First-principles data

HSE06 run on KZrF5 (space group Immm, No. 71), (001) surface plane, 4.6 Å film finished: calculated bandgap energy = 8.0 eV
HSE06 run on L10 VIr finished: calculated bandgap energy = 0.0 eV
MS-PBEl run on TiPdZnAl (space group F-43m, No. 216), (110) surface plane, 8.7 Å film finished: calculated bandgap energy = 0.0 eV
HSE12s run on ZrCu2Zn (space group Fm-3m, No. 225), (110) surface plane, 10.8 Å film finished: calculated bandgap energy = 0.0 eV
HSE06 run on La8Al2Sb2SeS3 (space group C2/m, No. 12) finished: calculated bandgap energy = 0.0 eV
PBEsol run on monoclinic NiCo2Se4 (space group C2/m) finished: calculated bandgap energy = 0.0 eV
PBEsol run on Cu2I3 (space group Cc), (010) surface, 12.3 Å film finished: calculated bandgap energy = 0.0 eV
PBEsol run on Ga2Al3PAs4 (space group R3m, No. 160), (11-20) surface plane, 6.0 Å film finished: calculated bandgap energy = 0.2 eV
HSE12s run on Nb2CSb (space group R-3m, No. 166), (11-20) surface plane, 11.4 Å film finished: calculated bandgap energy = 0.0 eV
LDA run on ZrTiPd (space group P4/nmm, No. 129), (100) surface plane, 7.9 Å film finished: calculated bandgap energy = 0.0 eV
r2SCAN run on NiAgCu2 (space group R-3m, No. 166) finished: calculated bandgap energy = 0.0 eV
HSE06 run on NaPrTiO4 (space group P4/nmm) finished: calculated bandgap energy = 0.0 eV